Calculated properties

- dried a-SiO2 with strained, exposed Si sites and 1.4 free OH/nm², reaction Ru(EtCp)2 → RuC14H17* + H* (Ru(EtCp)2 = bis(ethylcyclopentadienyl)ruthenium) at a full inhibitor layer of (dimethylamino)trimethylsilane (bound by SiMe3(NMe2) → SiC3H9* + C2H6N*; 0.7 per nm²), 1.45 nm² cell: ωB97M-V//r2SCAN+rVV10 (remark: not checked against measurements; an unconfirmed saddle; one patch of a glass that a learned potential made; the slab has a lower form) transition-state level, with the zero of energy at the separated reactants 1.09 eV, activation energy from the adsorbed state 2.23 eV
- pristine Cu(111), reaction [C6H12BO2]* + HfCl4 → Cl* + [C6H12BO2]HfCl3* at a full inhibitor layer of pinacolborane (bound by HBpin → BC6H12O2* + ½ H2; 2.7 per nm²), 1.48 nm² cell, gas at 10 Pa: transition-state theory on rev-vdW-DF2//r2SCAN+rVV10 (remark: not checked against measurements; from a constrained structure, not a true saddle; the top may be a constrained point on the way into the layer; with estimated vibrations) Arrhenius activation energy for reaction from the adsorbed state (250 °C) 1.91 eV, log10 of the rate constant from the adsorbed state in s⁻¹ at 250 °C -5.3, log10 of the rate constant of the reverse reaction in s⁻¹ at 250 °C 3.7, log10(r_fwd / s⁻¹) per site at 250 °C, reverse reaction neglected -15.9
- pristine Pt(111), reaction Ru(tmm)(CO)3 → C7H5O3Ru* + H* (by C-H scission; Ru(tmm)(CO)3 = tricarbonyl(trimethylenemethane)ruthenium) at a full inhibitor layer of 3-hexyne (bound by hexyne → C6H9* + ½ H2; 3.0 per nm²), 1.67 nm² cell, gas at 10 Pa: transition-state theory on optB88-vdW//r2SCAN+rVV10 (remark: not checked against measurements; an unconfirmed saddle; with estimated vibrations) Arrhenius activation energy for reaction from the adsorbed state (250 °C) 2.85 eV, log10 of the rate constant from the adsorbed state in s⁻¹ at 250 °C -15.7, log10 of the rate constant of the reverse reaction in s⁻¹ at 250 °C 6.7, log10 γ (γ = reaction probability per collision) at 250 °C -26.9
- pristine W(110), reaction Si2Cl6 → Si(SiCl3)Cl2* + Cl* at a full inhibitor layer of (dimethylamino)trimethylsilane (bound by SiMe3(NMe2) → SiC5H14N* + ½ H2; 2.0 per nm²), 1.48 nm² cell, gas at 10 Pa: transition-state theory on optB88-vdW//r2SCAN+rVV10 (remark: not checked against measurements; from a constrained structure, not a true saddle; the inhibitors move aside, over an unknown barrier; the top may be a constrained point on the way into the layer; with estimated vibrations) log10 γ (γ = reaction probability per collision) at 400 °C -7.5
- bare NiSi(010), in the setting Pnma, whose b is the shortest axis, reaction HfCp(NMe2)3 → Hf(C5H5)(NMe2)2* + NMe2* (with further changes of bonds; HfCp(NMe2)3 = (cyclopentadienyl)tris(dimethylamido)hafnium), 1.13 nm² cell: RPBE//r2SCAN+rVV10 (remark: r2SCAN+rVV10 missed its lab check on barriers; crowded by its periodic images; the slab has a lower form) activation energy from the adsorbed state 0.54 eV, transition-state level, with the zero of energy at the separated reactants 1.42 eV
- amorphous HfO2 surface bearing 6.7 OH groups per nm², reaction [C4H9S]* + Y(MeCp)3 → MeCp* + [C4H9S]Y(MeCp)2 (Y(MeCp)3 = tris(methylcyclopentadienyl)yttrium) at a full inhibitor layer of butanethiol (bound by BuSH + OH* → C4H9S* + H2O; 3.3 per nm²), less one molecule per cell,, 1.19 nm² cell, gas at 10 Pa: transition-state theory on HSE06-D3(BJ)//r2SCAN+rVV10 (remark: not checked against measurements; from a constrained structure, not a true saddle; one patch of a glass that a learned potential made; the constraint may raise the top; the products lie above the transition state; the separated products may be too high; with estimated vibrations) log10 of the net rate per site in s⁻¹ at 150 °C, for this reaction in the absence of competing ones -19.1, log10 of the net rate per site in s⁻¹ at 250 °C, for this reaction in the absence of competing ones -13.3, log10 of the net rate per site in s⁻¹ at 350 °C, for this reaction in the absence of competing ones -10.5
- Si(100)-(2×1), with one H on each dimer atom, reaction Si-H* + NiCp2 → Si-Ni(C5H5)* + CpH (NiCp2 = bis(cyclopentadienyl)nickel), 1.18 nm² cell, gas at 10 Pa: transition-state theory on optB88-vdW//r2SCAN+rVV10 (remark: r2SCAN+rVV10 missed its lab check on sticking probabilities; a spin crossing wasn't calculated; its electronic state is in doubt) Arrhenius activation energy for reaction from the adsorbed state (250 °C) 0.69 eV, log10 of the rate constant from the adsorbed state in s⁻¹ at 250 °C 4.7, log10 of the rate constant of the reverse reaction in s⁻¹ at 250 °C 8.4, log10 γ (γ = reaction probability per collision) at 250 °C -6.2
- amorphous Si3N4 with 4.3 NH2 and 4.3 NH per nm², reaction N-H* + MoO2Cl2 → N-MoO2Cl* + HCl at a full inhibitor layer of octylphosphonic acid (bound by OctPO3H2 + NH2* → PC8H18O3* + NH3; 4.3 per nm²), less one molecule per cell,, 1.16 nm² cell: HSE06-D3(BJ)//r2SCAN+rVV10 (remark: not checked against measurements; an unconfirmed saddle; its edge-sharing tetrahedra may be unusually reactive; one patch of a glass that a learned potential made; the reference layer relaxed to a lower form; the slab has a lower form) transition-state level, with the zero of energy at the separated reactants 0.64 eV, activation energy from the adsorbed state 1.25 eV
- pristine Co(0001), reaction CoCp(CO)2 → Co(CO)2* + C5H5* (CoCp(CO)2 = dicarbonyl(cyclopentadienyl)cobalt), 0.84 nm² cell: rev-vdW-DF2//r2SCAN+rVV10 (remark: not checked against measurements; a structure isn't fully relaxed; other bonds change too) reaction energy with the products still adsorbed, referenced to the separated reactants -2.55 eV
- pristine Ru(0001), reaction C6H18NSi2* + H2 → SiMe3(NHSiMe3) + H* at a full inhibitor layer of hexamethyldisilazane (bound by SiMe3(NHSiMe3) → Si2C6H18N* + ½ H2; 1.9 per nm²), 1.57 nm² cell: rev-vdW-DF2//r2SCAN+rVV10 (remark: r2SCAN+rVV10 missed its lab check on layers' densities and losses; a barrierless path may exist; a higher saddle may lie on the way) transition-state level, with the zero of energy at the separated reactants 0.20 eV, largest step barrier relative to a minimum on the path 1.20 eV
- clean TiN(100), reaction TiBr4 → TiBr3* + Br* at a full inhibitor layer of butanethiol (bound by BuSH → C4H9S* + ½ H2; 5.6 per nm²), less one molecule per cell,, 1.78 nm² cell: rev-vdW-DF2//r2SCAN+rVV10 (remark: not checked against measurements; an unconfirmed saddle; the inhibitors move aside, over an unknown barrier; the reference layer relaxed to a lower form) transition-state level, with the zero of energy at the separated reactants 0.75 eV, activation energy from the adsorbed state 1.17 eV, transition-state energy difference between the inhibited and uninhibited surfaces (inhibited − uninhibited, each at its best site) 3.54 eV
- bare Mo(110), reaction CH3O3S* + H2 → MeSO3H + H* at a full inhibitor layer of methanesulfonic acid (bound by MeSO3H → CH3SO3* + ½ H2; 5.9 per nm²), 1.54 nm² cell: r2SCAN+rVV10 (remark: this method missed its lab check on layers' densities and losses; a higher saddle may lie on the way; an unconfirmed saddle) activation energy from the adsorbed state 1.13 eV, transition-state level, with the zero of energy at the separated reactants 0.79 eV, largest step barrier relative to a minimum on the path 1.42 eV
- OH-terminated a-WO3 (4.1 OH/nm²) as a model for tungsten native oxide, H2O adsorbed on a full inhibitor layer of butylphosphonic acid (bound by BuPO3H2 + OH* → PC4H10O3* + H2O; 1.4 per nm²), 1.46 nm² cell: r2SCAN+rVV10 (remark: one patch of a glass that a learned potential made) closest O···H contact, O of the molecule to H of the surface 1.51 Å, closest H···O contact, H of the molecule to O of the surface 1.85 Å, Bader net charge of the adsorbate 0.04 e
- pristine Rh(111), reaction [C5H14NSi]* + Ru(EtCp)2 → EtCp* + [C5H14NSi]Ru(EtCp)* (Ru(EtCp)2 = bis(ethylcyclopentadienyl)ruthenium) at a full inhibitor layer of (dimethylamino)trimethylsilane (bound by SiMe3(NMe2) → SiC5H14N* + ½ H2; 2.0 per nm²), 0.99 nm² cell, gas at 10 Pa: transition-state theory on rev-vdW-DF2//r2SCAN+rVV10 (remark: not checked against measurements; crowded by its periodic images; from a constrained structure, not a true saddle; its electronic state is in doubt; r2SCAN+rVV10's magnetism here may be an artefact; with estimated vibrations) log10 of the rate constant from the adsorbed state in s⁻¹ at 250 °C -45.5
- amorphous MoO3 with 4.1 × 10¹⁴ OH/cm² (model of Mo native oxide), MoCl5 adsorbed on a full inhibitor layer of acetic acid (bound by AcOH + OH* → C2H3O2* + H2O; 4.1 per nm²), less one molecule per cell,, 1.46 nm² cell: optB88-vdW//r2SCAN+rVV10 (remark: not checked against measurements; a structure isn't fully relaxed; one patch of a glass that a learned potential made; the reference layer relaxed to a lower form) non-dissociative adsorption energy (negative if bound) -1.10 eV
- native-oxide model for ruthenium consisting of a disordered RuO2 layer on Ru(0001) with 3.8 OH per square nanometre, reaction Ru(chd)(CO)3 → C9H7O3Ru* + H* (by C-H scission; Ru(chd)(CO)3 = tricarbonyl(1,3-cyclohexadiene)ruthenium), 1.57 nm² cell: r2SCAN+rVV10 (remark: one patch of a glass that a learned potential made) QTAIM charge of the reacting Ru atom at the transition state 1.30 e, QTAIM charge of the reacting O atom at the transition state -1.05 e, QTAIM charge of the reacting C atom at the transition state -0.10 e, QTAIM charge of the reacting H atom at the transition state 0.38 e
- clean NiAl(110), reaction HfCp(NMe2)3 → C11H22HfN3* + H* (by C-H scission; HfCp(NMe2)3 = (cyclopentadienyl)tris(dimethylamido)hafnium), 0.92 nm² cell, gas at 10 Pa: transition-state theory on r2SCAN+rVV10 (remark: this method missed its lab check on sticking probabilities; crowded by its periodic images) Arrhenius activation energy for reaction from the adsorbed state (250 °C) 1.06 eV, log10(A / s⁻¹) for the reaction from the adsorbed state at 250 °C 15.4, log10 of the rate constant from the adsorbed state in s⁻¹ at 250 °C 5.2
- Ru(0001) surface with complete fcc-hollow H coverage against amorphous SiO2 with an OH density of 4.1 nm⁻², initial uptake of tetrakis(ethylmethylamido)hafnium with no inhibitor, precursor at 10 Pa: transition-state theory on optB88-vdW//r2SCAN+rVV10 (no better than guessing on published processes) (remark: r2SCAN+rVV10 missed its lab check on sticking probabilities; first steps on ideal surfaces, not a film's selectivity; one patch of a glass that a learned potential made; the limits are for a further step that takes 1 s or no time; the slab has a lower form; this approach missed its lab check on selectivity; uptake on H-covered Ru may be too high; uptake on SiO2 may be too high) lower limit of the decimal logarithm of the uptake rate on Ru covered with H relative to that on SiO2 at 150 °C -4.4, upper limit of log10 of the uptake rate on H-covered Ru over that on SiO2 at 150 °C 0.0
- SiC (4H polytype, (0001) surface, one H bound to each top Si), reaction Si-H* + Hf(NEtMe)4 → Si-NEtMe* + HfH(NEtMe)3 (Hf(NEtMe)4 = tetrakis(ethylmethylamido)hafnium), 1.56 nm² cell, gas at 10 Pa: transition-state theory on HSE06-D3(BJ)//r2SCAN+rVV10 (remark: r2SCAN+rVV10 missed its lab check on sticking probabilities; a lower path may exist; on the hexagonally stacked one of this polytype's two terraces; with estimated vibrations) log10 of the rate constant from the adsorbed state in s⁻¹ at 250 °C -14.3
- pristine Ta(110), tetrakis(dimethylamido)hafnium adsorbed, 1.23 nm² cell: RPBE//r2SCAN+rVV10 (remark: not checked against measurements) non-dissociative adsorption energy (negative if bound) -0.10 eV
- bare Ru(0001) versus β-Si3N4(0001) with 6.0 Si-H and 6.0 NH per nm², initial uptake of tricarbonyl(trimethylenemethane)ruthenium with no inhibitor, precursor at 10 Pa: transition-state theory on r2SCAN+rVV10 (no better than guessing on published processes) (remark: this method missed its lab check on sticking probabilities; first steps on ideal surfaces, not a film's selectivity; this approach missed its lab check on selectivity; uptake on H-terminated Si3N4 is rough; uptake on Ru(0001) may be too high) common logarithm of the uptake-rate ratio Ru(0001)/H-terminated Si3N4 at 150 °C 20.3, common logarithm of the uptake-rate ratio Ru(0001)/H-terminated Si3N4 at 250 °C 17.5, common logarithm of the uptake-rate ratio Ru(0001)/H-terminated Si3N4 at 350 °C 15.6